First-principles data

compound  space group  case  functional  remark  result
Mg2InN (11-20)  R-3m  thickness t = 8.0 Å  optB88-vdW  doubtful  density of states within about 0.2 eV of the Fermi energy 0.197 states/eV per atom
ordered Ta0.5Nb0.5W3 (010)  Imm2  thickness t = 4.5 Å  hybrid DFT (HSE06)  -  density of states within about 0.2 eV of the Fermi energy 0.792 states/eV per atom
Ca2AgAuAs2  P-6m2  -  r2SCAN+SOC  -  density of states within about 0.2 eV of the Fermi energy 0.018 states/eV per atom
Cu3Al5  C2/m  -  DFT (r2SCAN)  -  density of states within about 0.2 eV of the Fermi energy 0.310 states/eV per atom
Ir3Co  I4/mmm  -  DFT (r2SCAN)  -  density of states within about 0.2 eV of the Fermi energy 0.746 states/eV per atom; mean Fermi speed 4.828 10⁵ m/s; spin polarization ratio near the Fermi energy -16.43 %; maximum site-projected spin moment 2.065 μB
SrCaAuAl  Amm2  -  GAM  -  density of states within about 0.2 eV of the Fermi energy 0.781 states/eV per atom; mean Fermi speed 4.616 10⁵ m/s
MoAs (11-20)  P-6m2  thickness t = 6.6 Å  rMS-RPBEl  -  density of states within about 0.2 eV of the Fermi energy 0.844 states/eV per atom
SnSi3C2Ge2 (11-20)  P3m1  thickness t = 5.4 Å  DFT (r2SCAN)  -  density of states within about 0.2 eV of the Fermi energy 0.308 states/eV per atom
CrB-type NbB (100)  -  thickness t = 8.2 Å  optB88-vdW  -  density of states within about 0.2 eV of the Fermi energy 0.573 states/eV per atom
Au5Zn2 (001)  C2/c  thickness t = 3.7 Å  r2SCAN+D3(BJ)-ATM  -  density of states within about 0.2 eV of the Fermi energy 0.285 states/eV per atom
RuAl12 (001)  Im-3  thickness t = 3.7 Å  DFT-PBEsol  doubtful  density of states within about 0.2 eV of the Fermi energy 0.478 states/eV per atom
Ag3Cu7  P4/mmm  -  hybrid DFT (HSE06)  -  density of states within about 0.2 eV of the Fermi energy 0.250 states/eV per atom
ZrTaCoSi2 (100)  I-4m2  thickness t = 5.7 Å  DFT (r2SCAN)  -  density of states within about 0.2 eV of the Fermi energy 0.476 states/eV per atom; spin polarization ratio near the Fermi energy -30.89 %; maximum site-projected spin moment 1.401 μB
MgY3Pd2CuAl2 (010)  Amm2  thickness t = 12.3 Å  DFT-PBEsol  -  density of states within about 0.2 eV of the Fermi energy 0.680 states/eV per atom
L12 Ag3In  -  -  DFT-PBEsol  -  density of states within about 0.2 eV of the Fermi energy 0.289 states/eV per atom; mean Fermi speed 12.67 10⁵ m/s
La4RuAu (100)  C2/c  thickness t = 8.3 Å  DFT (r2SCAN)  -  density of states within about 0.2 eV of the Fermi energy 1.166 states/eV per atom
Ti6Ga2C (111)  Fm-3m  thickness t = 4.7 Å  DFT-PBEsol  -  density of states within about 0.2 eV of the Fermi energy 1.064 states/eV per atom; spin polarization ratio near the Fermi energy 18.34 %; maximum site-projected spin moment 0.508 μB
Ti4RhAg  P4/mmm  (110) surface, 6.4 Å film  optB88-vdW  -  density of states within about 0.2 eV of the Fermi energy 1.623 states/eV per atom
NbRh5In4 (110)  P4/mmm  thickness t = 8.6 Å  HISS  -  density of states within about 0.2 eV of the Fermi energy 0.408 states/eV per atom
Nb3Rh7 (100)  C2/m  thickness t = 20.6 Å  DFT (r2SCAN)  -  density of states within about 0.2 eV of the Fermi energy 0.679 states/eV per atom
ScPd4Au  Cmmm  -  DFT (r2SCAN)  -  density of states within about 0.2 eV of the Fermi energy 0.344 states/eV per atom
Y3PdAg2 (11-20)  P-3m1  thickness t = 7.5 Å  DFT-PBEsol  -  density of states within about 0.2 eV of the Fermi energy 0.888 states/eV per atom
VTe2  R3m  nanosheet, N = 4 layers  rev-vdW-DF2  -  density of states within about 0.2 eV of the Fermi energy 0.407 states/eV per atom; spin polarization ratio near the Fermi energy -39.08 %; maximum site-projected spin moment 0.921 μB
Co3Ni2Al5  P4/mmm  (101) surface, 11.1 Å film  DFT-PBEsol  -  density of states within about 0.2 eV of the Fermi energy 0.541 states/eV per atom; spin polarization ratio near the Fermi energy -9.42 %; maximum site-projected spin moment 1.256 μB